{"compound": "coincidence interface of Si-terminated CoSi2(111) with Si-terminated 3C-SiC(111)", "system": "matched at 9:13 surface cells, rotated by 13.9°, SiC strained by 1.5% and 1.5%", "method": "r2SCAN+rVV10", "remark": "not checked against measurements; an idealized interface", "work of cleavage in CoSi2, interfacial layer retained at the interface [J/m²]": 3.57}